crystal	symmetry	functional	Ba 5d partial density of states at the Fermi level per eV per Ba atom	Sr 4d partial density of states at the Fermi level per eV per Sr atom	Al 3p partial density of states at the Fermi level per eV per Al atom
BaSr2Al6	P6/mmm	r2SCAN	0.52	0.42	0.47